Calculations on AlMnCr2V (01-15) in R3m with r2SCAN meta-GGA (remark: may be polar) yield a surface energy γ of 2.35 J/m^2.

With r²SCAN+rVV10, we obtain for Ga5TlTe8 (310) in I-4m2 a surface energy γ of 0.51 J/m^2.

Calculations on ordered PtTe0.5Se0.5 (0001) in R3m with r2SCAN meta-GGA yield a surface energy γ of 0.14 J/m^2.

With r²SCAN+rVV10, we obtain for the (001) surface of Ag2Mg5Cd3I18 in C2 a surface energy γ of 0.10 J/m^2.

With r²SCAN+rVV10, we obtain for the (001) surface of AgGaGeSe4 in I-4 (remark: may be polar) a surface energy γ of 0.58 J/m^2.

With r²SCAN+U, we obtain for NiLiAsO4 (001) in Imma a surface energy γ of 1.02 J/m^2.

Calculations on AlCdGe3Si3AsS (100) in Cm with r2SCAN meta-GGA yield a surface energy γ of 0.57 J/m^2.

With r2SCAN meta-GGA, we obtain for Pd3ZnSe4 (221) in P-43n a surface energy γ of 0.83 J/m^2.

With r²SCAN+rVV10, we obtain for the (11-26) surface of SnS in R3m (remark: perhaps lowered by a distortion) a surface energy γ of 0.33 J/m^2.

With r2SCAN meta-GGA, we obtain for HfPo2O6 (101) in Immm a surface energy γ of 0.65 J/m^2.

Calculations on CuLa3As2Te2 (131) in Fdd2 with r2SCAN meta-GGA yield a surface energy γ of 0.79 J/m^2.

Calculations on the (100) surface of Ga2Se5 in Pnnm with r2SCAN meta-GGA (remark: perhaps lowered by a distortion) yield a surface energy γ of 0.20 J/m^2.

With r2SCAN meta-GGA, we obtain for Be2Co (21-30) in P-62m (non-spin-polarized) a surface energy γ of 2.70 J/m^2.

With r2SCAN meta-GGA, we obtain for the (111) surface of Ni2B in Fm-3m (no spin) a surface energy γ of 2.00 J/m^2.

With r2SCAN meta-GGA, we obtain for Mg23Sr6Na (310) in Fm-3m a surface energy γ of 0.64 J/m^2.

With r²SCAN+rVV10, we obtain for WYBaKO6 (210) in P4_2/mmc a surface energy γ of 1.31 J/m^2.